Simulation summary

Crystal	Space group	Functional	Result
TlPb₈O₄Br₉	No. 85	r2SCAN shifted to the HSE06 gap+SOC	zero-frequency electronic refractive index 2.29; high-frequency dielectric constant ε_∞ 5.25; real part of the complex refractive index at 589 nm 2.43; Δn (long-wavelength limit) 0.034; birefringence at a wavelength of 589 nm 0.045; Abbe value 12
InAlS₂	No. 12	r2SCAN+rVV10 shifted to the HSE06 gap	zero-frequency electronic refractive index 2.54; high-frequency dielectric constant ε_∞ 6.47; real part of the complex refractive index at 589 nm 2.87; Δn (long-wavelength limit) 0.329; birefringence at a wavelength of 589 nm 0.669; optical absorption edge at 1 μm⁻¹ (direct transitions only) 2.19 eV